Computed values

carbon (space group Fd-3m), substitutional vanadium impurity, charge +1, V relaxed off the site, no free-carrier scattering, 1e20 defects/cm³ by HSE06 (partly with r²SCAN force constants) + T-matrix and Boltzmann transport (remark: the same calculation in r2SCAN missed its lab check on dopants that give free carriers; from a small supercell, whose images affect the defect strongly) → reduction of the lattice thermal conductivity at 300 K 76 %, added thermal resistivity at 300 K 1.2 m K/kW
the gas-phase dissociation TiCp(OH)2⁺ → TiCp(OH)⁺ + OH by ωB97M-V//ωB97X-D3(BJ) (remark: not checked against measurements) → dissociation energy at 0 K 4.03 eV
Hf(N(CH3)2)2N adsorbed on Hf/N-terminated HfN(100) by optB88-vdW//rev-vdW-DF2 (remark: the same calculation in rev-vdW-DF2 missed its lab check) → formation energy (against Hf(s), CH4(g), NH3(g) and H2(g)) -0.62 eV
amorphous SiO₂ with 4.1 × 10¹⁴ F atoms/cm², band of the symmetric Si-F stretch of F bonded to Si (one mode per cell), 1.5 nm² cell by DFT-PBEsol (remark: not checked against measurements; one small patch, and a learned potential made the glass) → infrared intensity (per cell, field normal to the surface) 3.8 km/mol
(001)-oriented monoclinic HfO₂ on amorphous SiO₂, O atom (bonded to 4 Hf at 2.13 to 2.26 Å; 3.3 Å from the defect's centre; 5.1 Å into the monoclinic HfO2 from the interface) at interstitial H (charge +1; 4.8 Å into the monoclinic HfO2 from the interface) in a stack by HSE06 ΔSCF (remark: atoms' shifts narrowly missed their lab check; one small model of the interface) → core-level O 1s binding-energy shift (relative to the mean line inside the monoclinic HfO2 without the defect) 0.47 eV
reaction ZrF₂Cl(g) + e⁻ → ZrFCl⁻(g) + F(g) by ωB97M-V//ωB97X-D3(BJ) (remark: not checked against measurements; a ground state's spin is unsure) → thermochemical threshold energy at 0 K 5.56 eV
Cr(110)/w-GaN(0001)/Cr(110) capacitor in short circuit, 8 cation planes thick, bcc Cr strained to fit the film, single domain by PBEsol on r²SCAN+rVV10 geometries (remark: not checked against measurements; an interface reacted; sensitive to spin; carriers spilled into the film in r2SCAN+rVV10, so barriers and fields reflect a pinned band edge, not the interface) → out-of-plane electric field in the film (negative if it opposes the polarization) 7.8 MV/cm
gas-phase dissociation Ru(dmbd)(CO) → Ru(CO) + dmbd, dmbd: 2,3-dimethylbutadiene by ωB97M-V//ωB97X-D3(BJ) (remark: not checked against measurements) → bond dissociation energy at 0 K 2.52 eV
copper dialuminide (space group I4/mcm), Mo substitutional on Al by PBEsol on r²SCAN geometries (remark: not checked against measurements) → solution energy (against bulk Mo and bulk Al) 0.87 eV
amorphous In-Zn oxide (In:Zn = 1:3), O atom (bonded to 2 In and 1 Zn; 3.55 Å from the defect) at an O vacancy holding one H (charge -1; as H on metal; the missing O was bonded to 2 In and 2 Zn; nearest metals Zn at 1.8 Å, In at 2.0 Å, In at 2.3 Å, Zn at 2.4 Å and Zn at 3.3 Å) by HSE06 on r²SCAN geometries (remark: such values missed their lab check; a learned potential made the glass; it may ionize in a larger cell; metals trap two of the electrons, and in HSE06 such forms are almost never as stable as charge +1) → quadrupole coupling C_Q of ¹⁷O 5.00 MHz
rearranged F-bearing amorphous HfO₂ surface at an adsorbed HF coverage of 1.7 nm⁻², 1.20 nm² cell by r²SCAN+rVV10 (remark: a rebuilt layer, which a real surface needn't reach; one patch of a glass that a learned potential made) → mean Bader charge (added F bonded to 2 Hf, with at least one of those over 0.6 Å above it) -0.76 e, mean F-Hf bond length (added F bonded to 2 Hf, with at least one of those over 0.6 Å above it) 2.114 Å
missing oxygen atom in amorphous In-Ga-Zn oxide with In, Ga and Zn in the atomic ratio 1:1:2, 162-atom sample no. 2 by HSE06 (relaxed in HSE06) + transition-state theory with r²SCAN prefactors (remark: a learned potential made the glass; not checked against measurements) → log10 of the defect's diffusivity in cm²/s (at 100 °C, Fermi level at the conduction band minimum, with trapping at charge 0) -19.9, log10 of the defect's diffusivity in cm²/s (at 200 °C, Fermi level at the conduction band minimum, with trapping at charge 0) -15.8, log10 of the defect's diffusivity in cm²/s (at 300 °C, Fermi level at the conduction band minimum, with trapping at charge 0) -13.3, log10 of the defect's diffusivity in cm²/s (at 400 °C, Fermi level at the conduction band minimum, with trapping at charge 0) -11.5